[hybrid DFT (HSE06)] monoclinic zirconium oxide, substitutional Pb impurity at the Zr site (PbZr), spin-polarized, total moment 0 μB at charge state 0 and 1 μB at charge state -1 (remark: one charge is never the lowest (negative U); such values missed their lab check): emission width at 0 K (electron capture at charge 0) = 0.61 eV
[PBEsol ΔSCF on r2SCAN geometries] MgO (Fm-3m), B on Mg's site next to a vacancy of Mg, charge -1, atom: O with 1 B at 1.46 Å and 4 Mg at 2.11 to 2.27 Å, 1.5 Å from the defect (remark: such values missed their lab check): core-level O 1s binding-energy shift (relative to the perfect crystal) = 1.15 eV
[harmonic transition-state theory on r2SCAN+rVV10//rev-vdW-DF2] Ni(CH2CHCH2)2* dissociation to Ni(CH2CHCH2)* and CH2CHCH2* on the Si-terminated NiSi2(111) surface at a precoverage of 15.6 Ni nm⁻², A = 1.15 nm² (remark: the same calculation in rev-vdW-DF2 missed its lab check on clean surfaces' barriers; an adsorbed state may be short-lived; an earlier saddle may be higher): log10 of the forward rate constant in s⁻¹ (200 °C) = 12.1, log10 of the forward rate constant in s⁻¹ (300 °C) = 12.2, log10 of the forward rate constant in s⁻¹ (400 °C) = 12.4
[DFT (r2SCAN)] interstitial C near the interface between nitrided SiO2 and the polar faces of 4H-SiC, 0.6 Å into the amorphous SiO2 from interface 2, the C face, (000-1), of 4H-SiC against nitrided SiO2, bonded to 1 N + 1 O + 1 Si at charge +2, bonded to 1 N + 1 O + 2 Si at charge -2 (remark: one site in one model; includes a wider rearrangement of the stack; the same calculation in HSE06 missed its lab check): effective correlation energy U (charge -1) = 0.63 eV
[TASK on r2SCAN geometries] MgZnO2 (Pmc21) with Ga on 3.12% of the Mg sites (6.6×10²⁰ cm⁻³), ordered alloy, periodic array of neutral dopants, at the undoped r2SCAN lattice, no spin-orbit coupling (remark: the same calculation in HSE06 missed its lab check): calculated change in the band gap (undoped host with as many electrons in jellium) = -0.048 eV, rise of the absorption edge (undoped host with as many electrons in jellium) = 0.652 eV, optical effective mass (undoped host with as many electrons in jellium) = 0.456 m_e, unscreened plasma energy (undoped host with as many electrons in jellium) = 1.41 eV
[HSE06 ΔSCF on r2SCAN geometries] boron nitride (F-43m, cubic), Mg–O defect pair (MgB–ON), charge 0, atom: O with 3 B at 1.58 Å and 1 Mg at 1.81 Å, part of the defect (remark: such values missed their lab check): core-level O 1s binding-energy shift (relative to O on N's site at charge +1) = -0.98 eV
[B3LYP-D4/C-PCM with no outer waters] aqueous [Cr(C2H3O2)(OH)(H2O)4]⁺ ion, octahedral, quartet, ligand bound by 1 carboxyl O; ligand, in any protonation state: acetate: O-H bond length of the most positive H = 0.972 Å, zero-point energy = 432.0 kJ/mol, coordination number of Cr = 6
[rev-vdW-DF2] hydroxylated (-111) surface of monoclinic HfO2 with 2.3 terminal OH/nm² and 2.3 bridging OH/nm², band of the C-H stretch of CH3 bonded to C (the lower in wavenumber of 2 such; one mode per cell) at the reacting site after the step O-H* + AlEt3 → O-AlEt2* + C2H6, simulation cell of 1.3 nm² (remark: not checked against measurements; the product may have lower forms): infrared intensity (per cell, field normal to the surface) = 36 km/mol
[HSE06//r2SCAN+rVV10] SrO-ended tetragonal SrTiO3(001) after HBr adsorption at 5.0 per nm² on the bare surface, reaction HBr(g) → HBr(surface, split or whole), cell area 1.21 nm² (remark: not checked against measurements; a rebuilt layer, which a real surface needn't reach): mean reaction energy (from zero up to this coverage) = -2.11 eV, mean reaction energy (from 2.5 per nm² up to this coverage) = -1.80 eV
[r2SCAN+rVV10//rev-vdW-DF2] elementary step SiH2I* → SiH2* + I* at the Si/Ti-terminated (0001) surface of Ti5Si3 (remark: not checked against measurements; run without spin, with rev-vdW-DF2's change with spin added; the program warned about an electronic state): reaction energy (each species adsorbed separately) = -1.08 eV
[LC-ωPBE-D3(BJ)/SMD//B3LYP-D4] aqueous hydrolysis of the silicon model compound SiH(SiH3)2-SiH3 at the Si-Si bond, associative reaction in pure water with 4 more waters included explicitly, alternative to the lowest route found (remark: this method missed its lab check): Gibbs energy barrier at 25 °C (largest rise from the reactants or any minimum reached first) = 163.0 kJ/mol
[ωB97X-D3(BJ)] transition state of the gas-phase silylation Cu(dmap)2 + SiH2Cl2 → Cu(SiHCl2)(dmap) + Hdmap, doublet path, step 1 of 2; Hdmap: 1-dimethylamino-2-propanol, dmap: 1-dimethylamino-2-propoxide: magnitude of the imaginary frequency = 1373 cm-1, Cu-Cl distance (additional bond between the two reactants) = 2.97 Å, Cu-Cl Mayer bond order (additional bond between the two reactants) = 0.12, total Hirshfeld charge on the first reactant's atoms = 0.27 e, net spin population on the first reactant's atoms = 1.00
[PBEsol at r2SCAN's lattice] wurtzite gallium(III) nitride (P6_3mc, hexagonal), Mn–P defect pair (MnGa–PN), charge state 0, C_3v symmetry: bond length P-Mn (at the defect) = 2.191 Å
[DFT (LDA)] perovskite BaZrO3 with 2 Na substituting for Ba and 1 O vacancy per 8 formula units, minimum-energy configuration among those tried, full stress relaxation, space group 25, pseudocubic axes a ≤ b ≤ c (remark: the same calculation in PBEsol on the r2SCAN+rVV10 structure missed its lab check; its symmetry isn't settled): optical permittivity along a = 4.69, optical permittivity along b = 4.74, optical permittivity along c = 4.61
[hybrid DFT (HSE06)] YAl3N4 (Cm), Be on Y's site, an ordered alloy (remark: the host's gap may be too narrow; not checked against measurements): transition level above valence band (+1/-1) = 1.54 eV, transition level below conduction band (+1/-1) = 2.19 eV
[rev-vdW-DF2] subsurface fluorine occupying an interstitial position in Mo(111), F coverage 5.8 atoms/nm² (3 per cell), most weakly bound atom at its most stable site 2.15–4.3 Å below the surface, the rest staying adsorbed: vibrational frequency of F in the fixed host (lowest of three modes) = 345 cm⁻¹, vibrational frequency of F in the fixed host (middle of three modes) = 513 cm⁻¹, vibrational frequency of F in the fixed host (highest of three modes) = 538 cm⁻¹
[RPBE//rev-vdW-DF2] the reaction Si3H8* → SiH3SiH2SiH2* + H* on Si-terminated CoSi2(111) precovered with 2.7 Me-amd per nm², 1.49 nm² cell, Me-amd: N,N'-dimethylacetamidinate (remark: the layer rearranges into a lower form than its reference; the layer has a lower arrangement that the search missed): reverse activation barrier from the separately adsorbed products = 2.00 eV
[r2SCAN on HSE06 geometries] sapphire (aluminium oxide), Y–Y defect pair (YAl–YAl), charge -1, spin 1/2, about C1 symmetry, nucleus: Al with 6 O at 1.79 to 2.05 Å, 4.91 Å from the atom with the most spin: quadrupole coupling eQVzz/h of ²⁷Al = -11.7 MHz, net spin on the atom (in its Voronoi cell) = 0.009 electrons
[HSE06 ΔSCF on r2SCAN geometries] amorphous In-Ga-Zn oxide (In:Ga:Zn = 1:4:1), Ga atom (with a share of the trapped electrons; neighbours O at 1.91, 1.98 and 2.02 Å; nearest metal Ga at 2.65 Å; 1.55 Å from the defect) at an O vacancy holding one H (charge -1; as H on metal; the missing O was bonded to 2 Ga and 1 Zn; nearest metals Ga at 1.5 Å, Ga at 1.5 Å, Zn at 2.1 Å, Zn at 3.5 Å and Zn at 3.6 Å) (remark: not checked against measurements; a learned potential made the glass; metals trap two of the electrons, and in HSE06 such forms are almost never as stable as charge +1; without the cell's charged background, about 0.2 eV higher per unit of positive charge): core-level Ga 2p binding-energy shift (relative to its element's mean in the defect-free film) = -0.58 eV
[PBEsol ΔSCF on r2SCAN+rVV10 geometries] hydroxylated (0001) slab of hexagonal La2O3 (OH coverage: 10.0 nm⁻²), surface O atom (bonded to 2 H and 2 La; donating an H bond to F, donating an H bond to O; 0.2 Å above the adsorbate-free surface's top heavy atom) beside intact adsorbed MoF6, adsorbed at an areal density of 0.83/nm² (remark: its lab check passed, but had no case like this; one of several forms of this termination; the surface is metastable, as it has a lower form; the substrate's O line converged slowly; a bond of the surface opens; a little less sure, as it converged slowly): core-level O 1s binding-energy shift (relative to the substrate's own line) = 3.98 eV
[r2SCAN+rVV10] α-cristobalite SiO2(101) with a single-silanol density of 4.9 nm⁻², reaction Y-O-H* + Ti(OMe)4 → Y-O-Ti(OMe)3* + MeOH (next cycle's ligand exchange; following O-H* + YCp3 → O-Y(C5H5)2* + CpH and then O-Y(C5H5)2* + H2O → O-Y(C5H5)(OH)* + CpH and then O-Y(C5H5)(OH)* + H2O → O-Y(OH)2* + CpH; the grafted Y is bonded to three O and one OH of the surface), simulation cell of area 1.63 nm² (remark: a surface group had already gained or lost an atom, unlike in the equation; the reference surface relaxed to a lower form; the starting fragment isn't quite the equation's): H-O distance at the transition state (a bond that the reaction forms) = 1.14 Å, Ti-O distance at the transition state (a bond that the reaction forms) = 1.89 Å, O-H distance at the transition state (a bond that the reaction breaks) = 1.30 Å, Ti-O distance at the transition state (a bond that the reaction breaks) = 2.21 Å, lower bound on the transition state's imaginary frequency = 795 cm-1
[ωB97M-V/C-PCM//B3LYP-D4] Ga–As bond scission in GaCl2(H2O)-AsH2, a molecular model of GaAs, via acidic hydrolysis with H3O⁺ in water, microsolvated by 3 additional H2O, c(etchant) = 1 mol/L, bond hydrolysis (remark: this method missed its lab check; includes the metal's uptake of water; the metal may hold too few waters): Gibbs energy of the intermediate relative to the separated reactants (with the bond whole and no new group other than water on the metal, 25 °C) = 28.0 kJ/mol
[DFT (r2SCAN)] ruthenium monosilicide (Pm-3m, cubic), strained along the (110) plane normal, no lateral cell relaxation (remark: past the first instability in r2SCAN): volume change (at 9% tensile strain) = 9.0 %, volume change (at 12% tensile strain) = 12.0 %, volume change (at 15% tensile strain) = 15.0 %, volume change (at 18% tensile strain) = 18.0 %, volume change (at 21% tensile strain) = 21.0 %, volume change (at 24% tensile strain) = 24.0 %
[harmonic transition-state theory on optB88-vdW//rev-vdW-DF2] the reaction HfNCl* → HfCl* + N* on Hf/N-terminated HfN(100) (remark: the same calculation in rev-vdW-DF2 missed its lab check on barriers): log10 of the forward rate constant in s⁻¹ (200 °C) = -20.9, log10 of the forward rate constant in s⁻¹ (300 °C) = -15.1, log10 of the forward rate constant in s⁻¹ (400 °C) = -10.9, log10 of the backward rate constant in s⁻¹ (300 °C, per site at unit coverages) = 9.7